Calculated properties

According to PBEsol, a neutral Cu-on-Sr antisite in SrCu3O4 [P4/mmm] (32-atom cell) has a N(E) within ~0.4 eV of EF of 0.398 states/eV per atom, a degree of spin polarisation around EF of 10.28 %, a net spin magnetic moment per cell of 1.732 Bohr magnetons and a largest on-site spin moment of 0.283 Bohr magnetons. According to PBEsol, the neutral point defect Ni_i in Hf6NiSe2 [P31m] (27-site supercell) has a N(E) within ~0.4 eV of EF of 0.662 states/eV per atom. According to PBEsol, the neutral point defect Va_Rh in Ca2RhAgN [P4/mmm] (30-site supercell) has a N(E) within ~0.4 eV of EF of 0.410 states/eV per atom. At the r2SCAN level, V4WSn [Cmmm] shows a N(E) within ~0.4 eV of EF of 0.852 states/eV per atom and an energy of mixing ΔE_mix (reference states: V5Sn and W5Sn, both in space group Cmmm) of 63.76 meV per atom.